According to r2SCAN+rVV10, tetragonal CsNa$_2$Pb$_2$Br$_7$ (space group I4/mmm) has an electron effective mass in the ab plane of 0.23 m₀ and an effective electron mass in the c direction of 2.2 m₀. According to r2SCAN, triclinic SrSc$_2$(SeO$_3$)$_4$ (space group P-1) has an effective mass m$_n$* for electrons 23° away from the a axis of 1.8 m₀, a conduction-band effective mass at 4° from [1−11] of 2.9 m₀ and a conduction-band effective mass at 5° from [011] of 33 m₀.